First-principles data

| crystal | symmetry | theory | result |
|---|---|---|---|
| antiperovskite Ca3SnO | Pm-3m | DFT (r2SCAN) | stiffness coefficient c11 122 GPa; stiffness coefficient c12 29.7 GPa; stiffness coefficient c44 55.9 GPa |
| LaMn3Cr4O12 | Im-3 | hybrid DFT (HSE06) | maximum absolute site-projected moment within Mn spheres 3.37 Bohr magnetons; maximum absolute site-projected moment within Cr spheres 2.41 Bohr magnetons |
| Na3Cd2PtO6 (sodium cadmium platinum oxide) | C2/m | DFT (r2SCAN) | average volume of sodium atoms by Bader partitioning 8.0 Å^3; average volume of cadmium atoms by Bader partitioning 14.6 Å^3; average volume of platinum atoms by Bader partitioning 12.1 Å^3; average volume of oxygen atoms by Bader partitioning 13.7 Å^3 |
| AgCmS2 | P21/c | DFT (r2SCAN) | effective electron mass in the b direction 0.42 m₀; electron effective mass along a direction 11° from [100] 0.46 m₀; m_e* at 11° from the ab-plane normal 1.2 m₀ |
| Y3HfSb5 (yttrium hafnium antimonide) | P63/mcm | r2SCAN+rVV10 | 4d-projected local density of states at the Fermi level per eV per yttrium atom 0.29; 5d-projected local density of states at the Fermi level per eV per hafnium atom 0.45; 5s-projected local density of states at the Fermi level per eV per antimony atom 0.011; 5p-projected local density of states at the Fermi level per eV per antimony atom 0.38 |
| YI2 (yttrium iodide) | R3m | r2SCAN+rVV10 shifted to the HSE06 gap | calculated absorption onset energy minus bandgap 0.03 eV; direct absorption onset at α = 10 μm⁻¹ 1.31 eV; direct optical absorption coefficient α at λ = 589 nm 16 per μm; ideal solar cell efficiency for a 0.5 μm thick absorber with direct absorption only 28.6 % |
| Ba6In2NF | Fm-3m | r2SCAN+rVV10 | lightness (L*) 68; a* (CIELAB colour) -1; CIE b* 5; CIELAB chroma 5 |
| Sc6CrGa2 intermetallic | P-62m | DFT (r2SCAN) | real relative permittivity (n² − k²) at 633 nm -0.51; imaginary part of the dielectric function at 633 nm 13 |
| ordered PuBr0.5Cl2.5 | Pm | r2SCAN+U | energy above the ground-state hull 3 meV per atom; ρ 5.88 g/cm^3 |
| Hf2Ti4Sn3N3 | C2/c | DFT (r2SCAN) | ρλ along the worst axis 32.1 ×10⁻¹⁶ Ω m² |
| NH4OCN | P4/nmm | r2SCAN+rVV10 shifted to the HSE06 gap | direct absorption onset at α = 1 μm⁻¹ 6.99 eV; calculated absorption onset energy minus bandgap 0.73 eV; direct absorption onset at α = 10 μm⁻¹ 7.91 eV; direct optical absorption coefficient α at λ = 589 nm 0.00 per μm; ideal solar cell efficiency for a 0.5 μm thick absorber with direct absorption only 0.0 % |
| U2N3H | C2/m | hybrid DFT (HSE06) | calculated direct gap E_g^dir 1.09 eV |